Calculated properties

We ran hybrid DFT (HSE06) on SrCuSi (P63/mmc) and found that its heat of formation is -0.32 eV/atom.